DFT results

r2SCAN predicts that TiAgAl3 [P3m1] (at 5 GPa) has a density of states within about 0.2 eV of the Fermi level of 0.562 states/eV per atom.
WC predicts that Ba<sub>4</sub>AsSe<sub>3</sub> [#221] has a density of states within about 0.2 eV of the Fermi level of 0.522 states/eV per atom, a shear modulus (Hill average) of 19.59 GPa, a Young's modulus (Hill average) of 50.37 GPa, an elastic constant C11 of 85.81 GPa, an elastic constant C12 of 15.84 GPa and an elastic constant C44 of 13.01 GPa.
N12 gives ZnCa<sub>2</sub>Sb<sub>2</sub> [#12] ((010) biaxial strain, ε<sub>∥</sub> = +2%, ε<sub>⊥</sub> = 0) a density of states within about 0.2 eV of the Fermi level of 0.189 states/eV per atom.
SCAN gives Ga [#223] (remark: doubtful: differences from other cells or methods may come from unequal k-meshes, smearings or other settings) a density of states within about 0.2 eV of the Fermi level of 0.353 states/eV per atom.